Calculated properties

Calculations on cyclo[C(CHC)CHCHCHCH]* -> cyclo[C(CHC)CCHCHCH]* + H* on Al-terminated RuAl(100) with harmonic transition-state theory on rev-vdW-DF2 (remark: this method missed its lab check on barriers; the program warned about an electronic state) yield a log10 of the forward rate constant in s⁻¹ at 200 °C of -2.3, a log10 of the forward rate constant in s⁻¹ at 300 °C of 0.2, a log10 of the forward rate constant in s⁻¹ at 400 °C of 2.0 and a log10 of the site-normalized backward rate constant in s⁻¹ at unit coverages, 300 °C of 3.2.